CdTi$_2$C [Cm] | GAM | density of electronic states g(E) within roughly 0.4 eV on either side of the Fermi level: 0.673 states/eV per atom